Calculated properties

BaNiGa2 (R-3m) / SevenNet-l3i5 (machine-learned potential) / volume 23 Å³ per atom
CeCuGe (P63/mmc), neutral Ce vacancy, 24-atom cell, from the pure elements / HSE (remark: doubtful: it includes the strain energy of another functional's geometry) / defect formation energy 5.3 eV
ZrCoZn (P21/m) / vdW-DF2 / density of states within about 0.4 eV of the Fermi level 0.645 states/eV per atom
FeCo3Pd2 intermetallic (P3m1), (11-20) slab, 5.2-Å-thick slab / HSEsol / density of states within about 0.2 eV of the Fermi level 0.314 states/eV per atom / spin polarisation near the Fermi level 3.52 % / largest spin moment on one atom 3.323 μB
Ba2MnB2O6 (C2/m), (100) surface, 12.5 Å film / r2SCAN+rVV10 (remark: not the ground state; doubtful: it includes the strain energy of another functional's geometry) / surface energy 1.0 J/m²
Zn7S6Te (P1), Cl substituting for S (site 5 of 6), 1 in 12 / r2SCAN+SOC / substitution energy 1.9 eV
Y2Nb2C3 (yttrium niobium carbide) (P-1) / GGA-PBEsol / density of states within about 0.4 eV of the Fermi level 0.481 states/eV per atom
ZrNb3Ti2Ge4 (zirconium niobium titanium germanide) (Amm2) / SevenNet-0 (machine-learned potential) / shear modulus (Hill average) 42.09 GPa / Young's modulus (Hill average) 115.7 GPa / highest zone-centre vibration of the computed cell 259.0 cm⁻¹ / energy of mixing from Zr2TiGe2 and Nb2TiGe2 in the P4/mbm structure 1.483 meV/atom / Poisson's ratio (Hill average) 0.375 / longitudinal speed of sound in a polycrystal 5.406 km/s